compound, case, functional, remark, result
P-4m2 InGaP2(112) [zincblende (110)]/P-4m2 Si3Ge(112) [diamond structure (110)] heterojunction, -, HSE06, not checked against measurements, valence band step from Si3Ge to InGaP2 -0.46 eV; conduction band step from Si3Ge to InGaP2 0.50 eV
Cd2SeTe(001)–α-FeSi2 interface, -, r2SCAN, -, interfacial energy 1.85 J m⁻²
4H-SiC/a-Ti0.9B0.1O1.19N0.51 interface, -, r²SCAN with hybrid band edges, a learned potential made the glass, valence band discontinuity (barrier for holes) 0.881 eV
P-3m1 SnS2(0001)/Pmc21 AlInN2(010) [wurtzite (10-10)] interface, -, r²SCAN+rVV10, -, W_sep 0.55 J m⁻²; shortest nearest-neighbour distance across the interface 3.00 Å; interface dipole Δ 0.31 eV
substitutional Nb on the Ni site at the NiSi(010)/Si(001) interface, 1.69×10¹⁴ cm⁻², HSE06, a lone dopant may differ; an idealized interface; the same calculation in r2SCAN failed its lab check, bulk-to-interface segregation energy ΔE_seg (NiSi bulk reference) -1.08 eV; change in electron barrier height upon doping 0.04 eV
P41212 SiO2(101)/MoS2 monolayer interface, -, r²SCAN+rVV10, an idealized interface; this method failed its lab check, relaxed-ion inverse interface capacitance -3.0 m²/F; ΔEOT in the static (relaxed-ion) limit -1.0 Å
C2/m As2Te3(001)/P-4m2 Si3Ge(110) [diamond structure (100)] interface, -, r²SCAN+rVV10, -, shortest nearest-neighbour distance across the interface 2.41 Å; interface dipole Δ 0.45 eV
amorphous Dy0.7Ga0.3O1.5 on 4H-SiC, -, r²SCAN with hybrid band edges, a learned potential made the glass; this method failed a lab check: barrier for electrons; 4f levels left out, conduction band discontinuity (barrier for electrons) -0.073 eV
Pm-3m YAg(110)/Cmcm BaPdS2(110) interface, -, r²SCAN+rVV10, -, shortest nearest-neighbour distance across the interface 2.45 Å; interface dipole Δ 0.65 eV
P-3m1 AgScSe2(10-10)/Cmc21 Ag2GeS3(010) heterojunction, -, r²SCAN+rVV10 with HSE06 band edges, -, valence band step from Ag2GeS3 to AgScSe2 0.35 eV; conduction band step from Ag2GeS3 to AgScSe2 0.08 eV
Fd-3m ZnFe2O4(110)/Fddd Ag2SO4(011) interface, -, r²SCAN+rVV10, -, W_sep 1.31 J m⁻²; shortest nearest-neighbour distance across the interface 2.06 Å; interface dipole Δ 0.50 eV
Fd-3m Ge(111)/P63/mmc Zr2N2S(0001) interface, -, r²SCAN+rVV10, -, W_sep 0.98 J m⁻²; shortest nearest-neighbour distance across the interface 2.00 Å; interface dipole Δ 0.14 eV
Sc(0001) on top of zircon-type ZrSiO4(100), -, r²SCAN+rVV10 with HSE06 band edges, -, electron barrier height 1.27 eV
Imma SiB3(010)/Pnma YF3(010) heterojunction, -, r²SCAN+rVV10 with HSE06 band edges, -, valence band step from YF3 to SiB3 4.64 eV; conduction band step from YF3 to SiB3 -3.48 eV
AlGaSb2(001)–TaB2 interface, -, r²SCAN with HSE06 band edges, this method failed a lab check: a barrier's change between two contacts on one III–V crystal; this method failed a lab check: a barrier's change between two nitrides or other such compounds on Si or Ge, electron barrier height 0.55 eV; hole barrier height 0.30 eV
GaAs(110)–LaRh2 interface, -, r²SCAN with HSE06 band edges, this method failed its lab check, electron barrier height 0.60 eV; hole barrier height 0.63 eV